With SCAN, we obtain for titanium molybdenum nitride (Ti5MoN6) (#12) a density of states within about 0.4 eV of the Fermi level of 0.429 states/eV per atom.

With AM05, we obtain for intermetallic TiNbNi4Al2 (#123) (fixed TiNbRu4Al2 cell) a density of states within about 0.2 eV of the Fermi level of 0.885 states/eV per atom.

Calculations on Ge3Si (P-6m2) (+2% uniaxial strain along [0001]) with PBE0 yield a calculated band gap of 1.4 eV.

Calculations on Ru3Al (Fm-3m) (on the lattice of Cu3Al) with LDA yield a density of states within about 0.2 eV of the Fermi level of 0.968 states/eV per atom, a mean Fermi velocity of 2.145 10⁵ m/s, a shear modulus (Hill average) of 67.65 GPa, a Young's modulus (Hill average) of 194.2 GPa, an elastic constant C11 of 520.5 GPa and an elastic constant C12 of 493.1 GPa.

With GGA-PBE, we obtain for B11 TiAg (#129) (uniaxial [100] strain of +1.5%) a density of states within about 0.2 eV of the Fermi level of 0.424 states/eV per atom and a mean Fermi velocity of 4.319 10⁵ m/s.

With AM05+U, we obtain for BaSrHfTiO6 (Pmmm) (-3% uniaxial strain along [001]) a volume of 13 Å³ per atom.

Calculations on HfZr3Au6In6 (I-42m) (-2.4% biaxial strain in the (001) plane, other dimensions held) with PET-OMat-S (machine-learned potential) yield an energy relative to the unstrained cell of 17.18 meV/atom and a mean in-plane stress, positive in tension of -6.015 GPa.

Calculations on dhcp Pd (P63/mmc) with GGA-PBEsol yield a density of states within about 0.2 eV of the Fermi level of 2.159 states/eV per atom and a mean Fermi velocity of 2.385 10⁵ m/s.